First-principles data

Within HSE06, KBaAs in P6₃/mmc is found to have a theoretical band gap of 1.1 eV.
MoCoNi₃B₅ in Amm2 (spin-restricted) was studied in r2SCAN, where its volume equals 8 Å³ per atom.
Na₂FeAuF₆ in I4/mmm was studied in r2SCAN+U, where its formation energy equals -2.2 eV per atom.
Within r2SCAN, Sr₂FeIrO₆ in C2/m (remark: the magnetic order is undecided) is found to have a magnetic moment of 0.5 μB per atom.
Sr₃Mg₉As₈ in P3̄m1 was studied in HSE06, where its theoretical band gap equals 1.6 eV.
EuMg2Sb2 in P-3m1 was studied in PBE, where its shear modulus equals 26 GPa and its Young's modulus equals 63 GPa.
Within r2SCAN+rVV10, NiO2 in P63mc is found to have a formation energy of -0.9 eV per atom.
Within r2SCAN+rVV10, CsFeO2 in Fd-3m is found to have a magnetic moment of 0.0 μB per atom.